First-principles data

Calculations on N substituting for one Si atom at a depth of 5.1 Å in Si/Ti-terminated Ti5Si3(0001) with BEEF-vdW on rescaled rev-vdW-DF2 geometries (remark: the same calculation in rev-vdW-DF2 missed its lab check on pure metals) yield a ΔE_sub (N from NH3(g) − 3/2 H2(g), Si to Si(s)) of 1.96 eV.
With r²SCAN, we obtain for an O atom (of a hydroxyl; neighbours Ga at 1.97 Å (which has 4 O), In at 2.23 Å (5 O), In at 2.58 Å (6 O); H at 0.993 Å; 0.99 Å from the defect) at interstitial H (charge -1; as a hydroxyl; nearest metals Ga at 2.3 Å, Ga at 2.5 Å, In at 2.7 Å, In at 2.9 Å and Ga at 2.9 Å) in amorphous InGaZnO4 (cooled at 3 K/ps) (remark: not checked against measurements; a learned potential made the glass; it may ionize in a larger cell; metals trap two of the electrons, and in HSE06 such forms are almost never as stable as charge +1; includes a lasting rearrangement of the glass; without the cell's charged background, about 0.2 eV higher per unit of positive charge; with the core hole its sign may differ) a ΔE_B(O 1s, initial state) with respect to the pristine-film O average of 1.23 eV and an initial-state O 1s core-level shift (CLS) from the same atom's binding energy in the pristine structure of 0.38 eV.
With r2SCAN+rVV10, we obtain for wurtzite Al0.83Sc0.17N with O on 6.25% of the anion sites and compensating vacancies on 2.08% of the cation sites (stress-free, one quasi-random Al39Sc8N45O3 cell) a mean basal-plane Born effective charge of Al (⊥ c) of 2.58 e, a mean Born dynamical charge of Al along [0001] or [001] (c axis) of 2.71 e, a mean basal-plane Born effective charge of Sc (⊥ c) of 2.95 e, a mean Born dynamical charge of Sc along [0001] or [001] (c axis) of 3.31 e, a mean basal-plane Born effective charge of N (⊥ c) of -2.61 e and a mean Born dynamical charge of N along [0001] or [001] (c axis) of -2.80 e.
Calculations on Cr incorporated on the Si sublattice (Cr_Si) in β-Si3N4 (charge 0, spin 1, about Cs symmetry, nucleus: Si with 4 N at 1.71 to 1.74 Å, 2.94 Å from the atom with the most spin, mean of 4 alike) with DD-PBE0 on HSE06 geometries (remark: the isotropic part lacks core polarization) yield a ²⁹Si a_iso of -8.08 MHz and an A_dip(²⁹Si) (A∥ = A_iso + 2A_dip) of -0.88 MHz.